amorphous InGaZnO₄ quenched at 3 K/ps, In atom (bonded to 6 O at 2.05 to 2.43 Å) (the higher in coupling of 2 such), defect-free, quenched sample 4 by r2SCAN (remark: such values missed their lab check, which had only other elements; a learned potential made the glass) -> ¹¹⁵In C_Q 304 MHz, EFG asymmetry parameter η 0.59